Computed values

Formula; System; Functional; Remark; Result
amorphous oxide with a metal composition of In:Ga:Zn = 3:1:2; "O atom (bonded to 2 In and 1 Ga; 2.50 Å from the defect) at an O vacancy (charge +2; the missing O was bonded to 2 In, 1 Ga and 1 Zn; nearest metals In at 2.1 Å, In at 2.3 Å, Ga at 2.4 Å, Zn at 2.9 Å and Ga at 3.3 Å)"; r²SCAN; "not checked against measurements; a learned potential made the glass; includes a lasting rearrangement of the glass; without the cell's charged background, about 0.2 eV higher per unit of positive charge; with the core hole its sign may differ"; "initial-state O 1s binding-energy shift (relative to its element's mean in the defect-free film) 0.40 eV; initial-state O 1s binding-energy shift (relative to the same atom without the defect) 0.18 eV"
amorphous InGaZnO4 (cooled at 3 K/ps); "O atom (bonded to 2 In, 1 Ga and 1 Zn; 3.39 Å from the defect) at an O vacancy (charge 0; the missing O was bonded to 1 Ga and 2 Zn; nearest metals Zn at 1.5 Å, Ga at 1.7 Å, Zn at 1.9 Å, Zn at 3.2 Å and Zn at 3.5 Å)"; r²SCAN; "not checked against measurements; a learned potential made the glass; with the core hole its sign may differ"; "initial-state O 1s binding-energy shift (relative to its element's mean in the defect-free film) 0.20 eV; initial-state O 1s binding-energy shift (relative to the same atom without the defect) 0.03 eV"
amorphous oxide with a metal composition of In:Ga:Zn = 1:1:4; "O atom (bonded to 2 Ga and 1 Zn; 3.43 Å from the defect) at an O vacancy holding one H (charge -1; as H on metal; the missing O was bonded to 4 Zn; nearest metals Zn at 1.5 Å, Zn at 1.7 Å, In at 2.1 Å, Zn at 2.7 Å and Zn at 3.3 Å)"; r²SCAN; "not checked against measurements; a learned potential made the glass; it may ionize in a larger cell; metals trap two of the electrons, and in HSE06 such forms are almost never as stable as charge +1; without the cell's charged background, about 0.2 eV higher per unit of positive charge; with the core hole its sign may differ"; "initial-state O 1s binding-energy shift (relative to its element's mean in the defect-free film) 0.06 eV; initial-state O 1s binding-energy shift (relative to the same atom without the defect) -0.04 eV"
amorphous In-Ga-Zn oxide (In:Ga:Zn = 2:1:1); "O atom (bonded to 2 In, 1 Ga and 1 Zn; 2.86 Å from the defect) at interstitial H (charge +1; as a hydroxyl; nearest metals Ga at 2.4 Å, In at 2.5 Å, Zn at 2.6 Å, In at 2.6 Å and Zn at 3.0 Å)"; r²SCAN; "not checked against measurements; a learned potential made the glass; without the cell's charged background, about 0.2 eV higher per unit of positive charge; with the core hole its sign may differ"; "initial-state O 1s binding-energy shift (relative to its element's mean in the defect-free film) 0.07 eV; initial-state O 1s binding-energy shift (relative to the same atom without the defect) 0.05 eV"
amorphous In2O3; "O atom (bonded to 4 In; 2.72 Å from the defect) at an O vacancy (charge +2; the missing O was bonded to 4 In; nearest metals In at 2.1 Å, In at 2.2 Å, In at 2.9 Å, In at 3.0 Å and In at 3.9 Å)"; r²SCAN; "not checked against measurements; a learned potential made the glass; without the cell's charged background, about 0.2 eV higher per unit of positive charge; with the core hole its sign may differ"; "initial-state O 1s binding-energy shift (relative to its element's mean in the defect-free film) 0.62 eV; initial-state O 1s binding-energy shift (relative to the same atom without the defect) 0.48 eV"
amorphous In-Ga-Zn oxide (In:Ga:Zn = 5:1:6); "O atom (bonded to 1 In and 3 Zn; 3.68 Å from the defect) at interstitial H (charge -1; as a hydroxyl; nearest metals Zn at 2.4 Å, Zn at 2.5 Å, In at 2.6 Å, In at 2.6 Å and In at 3.1 Å)"; r²SCAN; "not checked against measurements; a learned potential made the glass; it may ionize in a larger cell; metals trap two of the electrons, and in HSE06 such forms are almost never as stable as charge +1; includes a lasting rearrangement of the glass; without the cell's charged background, about 0.2 eV higher per unit of positive charge; with the core hole its sign may differ"; "initial-state O 1s binding-energy shift (relative to its element's mean in the defect-free film) 0.43 eV; initial-state O 1s binding-energy shift (relative to the same atom without the defect) 0.39 eV"
amorphous In-Ga-Zn oxide (In:Ga:Zn = 1:3:2); "O atom (bonded to 1 Ga and 2 Zn; 3.01 Å from the defect) at an O vacancy (charge +2; the missing O was bonded to 3 Ga; nearest metals Ga at 2.3 Å, Ga at 2.6 Å, Ga at 2.8 Å, Ga at 2.8 Å and Zn at 2.9 Å)"; r²SCAN; "not checked against measurements; a learned potential made the glass; without the cell's charged background, about 0.2 eV higher per unit of positive charge; with the core hole its sign may differ"; "initial-state O 1s binding-energy shift (relative to its element's mean in the defect-free film) -0.65 eV; initial-state O 1s binding-energy shift (relative to the same atom without the defect) 0.07 eV"
a-InZnO (In:Zn = 1:3); "O atom (bonded to 2 In and 2 Zn; 2.85 Å from the defect) at interstitial H (charge -1; as H on metal; nearest metals Zn at 1.6 Å, Zn at 1.9 Å, In at 2.9 Å, Zn at 3.0 Å and Zn at 3.0 Å)"; r²SCAN; "not checked against measurements; a learned potential made the glass; usually not the lowest form at this charge; without the cell's charged background, about 0.2 eV higher per unit of positive charge; with the core hole its sign may differ"; "initial-state O 1s binding-energy shift (relative to its element's mean in the defect-free film) 0.28 eV; initial-state O 1s binding-energy shift (relative to the same atom without the defect) 0.14 eV"
amorphous oxide with a metal composition of In:Ga:Zn = 2:2:1; O atom (neighbours Ga at 1.84 Å (which has 4 O), Ga at 1.90 Å (5 O), In at 2.34 Å (6 O)), defect-free, melt-quenched sample 1; r²SCAN; "not checked against measurements; a learned potential made the glass"; initial-state O 1s binding-energy shift (relative to its element's mean in the defect-free film) 0.35 eV
amorphous oxide with a metal composition of In:Ga:Zn = 2:1:2; "O atom (bonded to 2 In, 1 Ga and 1 Zn; to 2 In and 1 Ga without the defect; 3.84 Å from the defect) at interstitial H (charge -1; as a hydroxyl; nearest metals Ga at 2.3 Å, In at 2.4 Å, Zn at 2.7 Å, In at 2.7 Å and Zn at 2.8 Å)"; r²SCAN; "not checked against measurements; a learned potential made the glass; it may ionize in a larger cell; metals trap two of the electrons, and in HSE06 such forms are almost never as stable as charge +1; without the cell's charged background, about 0.2 eV higher per unit of positive charge; with the core hole its sign may differ"; "initial-state O 1s binding-energy shift (relative to its element's mean in the defect-free film) 0.02 eV; initial-state O 1s binding-energy shift (relative to the same atom without the defect) -0.48 eV"
a-InZnO (In:Zn = 2:1); "O atom (bonded to 4 In; 3.25 Å from the defect) at an O vacancy (charge +2; the missing O was bonded to 4 In; nearest metals In at 2.0 Å, In at 2.1 Å, In at 2.3 Å, In at 2.6 Å and In at 3.4 Å)"; r²SCAN; "not checked against measurements; a learned potential made the glass; without the cell's charged background, about 0.2 eV higher per unit of positive charge; with the core hole its sign may differ"; "initial-state O 1s binding-energy shift (relative to its element's mean in the defect-free film) 0.15 eV; initial-state O 1s binding-energy shift (relative to the same atom without the defect) 0.08 eV"
amorphous In-Ga-Zn oxide (In:Ga:Zn = 1:2:1); "O atom (bonded to 2 Ga and 1 Zn; 4.00 Å from the defect) at an O vacancy (charge 0; the missing O was bonded to 3 Ga; nearest metals Ga at 1.6 Å, Ga at 1.8 Å, Ga at 2.4 Å, Zn at 2.7 Å and Ga at 3.5 Å)"; r²SCAN; "not checked against measurements; a learned potential made the glass; with the core hole its sign may differ"; "initial-state O 1s binding-energy shift (relative to its element's mean in the defect-free film) 0.20 eV; initial-state O 1s binding-energy shift (relative to the same atom without the defect) 0.14 eV"
a-InGaO (In:Ga = 1:1); "O atom (bonded to 1 In and 2 Ga; 2.51 Å from the defect) at an O vacancy (charge 0; the missing O was bonded to 2 In and 1 Ga; nearest metals In at 1.6 Å, In at 1.8 Å, Ga at 2.2 Å, Ga at 3.6 Å and Ga at 3.7 Å)"; r²SCAN; "not checked against measurements; a learned potential made the glass; with the core hole its sign may differ"; "initial-state O 1s binding-energy shift (relative to its element's mean in the defect-free film) 0.41 eV; initial-state O 1s binding-energy shift (relative to the same atom without the defect) 0.51 eV"
amorphous In-Ga oxide (In:Ga = 2:1); "O atom (bonded to 4 In; 3.31 Å from the defect) at an O vacancy (charge +2; the missing O was bonded to 2 In and 1 Ga; nearest metals Ga at 1.8 Å, In at 2.5 Å, In at 2.6 Å, In at 2.9 Å and In at 3.4 Å)"; r²SCAN; "not checked against measurements; a learned potential made the glass; includes a lasting rearrangement of the glass; without the cell's charged background, about 0.2 eV higher per unit of positive charge; with the core hole its sign may differ"; "initial-state O 1s binding-energy shift (relative to its element's mean in the defect-free film) 0.55 eV; initial-state O 1s binding-energy shift (relative to the same atom without the defect) 0.15 eV"